Calculated properties

According to r2SCAN+rVV10, Se substituting for Ni in Ba3NiO4 [R-3c] (1 in 4) has a theoretical largest energy gap near the Fermi level of 1.245 eV and a theoretical electronic gap between occupied and empty levels of 1.245 eV.
According to SCAN, a hydrogen atom occupying an oxygen lattice site (H(O)) (next to 1 Ge and 2 Si) in GeO4Si [Cmmm] (1 of 16 replaced) has a theoretical largest energy gap near the Fermi level of 3.213 eV and a theoretical electronic gap between occupied and empty levels of 0.000 eV.
According to evGW0@r2SCAN, a neutral chlorine self-interstitial (Cl(i)) in Br2Cl4Cs2Sn [I4/mmm] (periodic cell with 36 atoms) has a theoretical largest energy gap near the Fermi level of 3.326 eV and a theoretical electronic gap between occupied and empty levels of 3.326 eV.
According to HSE06+D3(BJ), an antimony atom occupying a phosphorus lattice site (Sb(P)) (site 2 of 2) in HgP2 [Cm] (1 of 24 replaced) has a theoretical largest energy gap near the Fermi level of 0.641 eV and a theoretical electronic gap between occupied and empty levels of 0.641 eV.